Simulation summary

- oxygen on Co(0001), after 1.6 L of O2 at 300 K: BEEF-vdW (VASP) differential adsorption energy of atomic oxygen at the coverage reached -2.04 eV, average adsorption energy E_ads per oxygen adatom -2.35 eV
- ruthenium (0001) surface with adsorbed O from an O₂ exposure of 1 × 10⁻⁶ Torr·s at 200 K: the mean of r2SCAN and BEEF-vdW differential adsorption energy of atomic oxygen at the coverage reached -2.26 eV, average adsorption energy E_ads per oxygen adatom -2.62 eV
- O adsorbed on monolayer Mo on W(110) after exposure to 100 L of O₂ at 400 K: r2SCAN (VASP) differential adsorption energy of atomic oxygen at the coverage reached -3.81 eV, average adsorption energy E_ads per oxygen adatom -4.13 eV
- platinum (111) surface with adsorbed O from an O₂ exposure of 100 × 10⁻⁶ Torr·s at 300 K: BEEF-vdW (VASP) differential adsorption energy of atomic oxygen at the coverage reached -0.95 eV, average adsorption energy E_ads per oxygen adatom -0.95 eV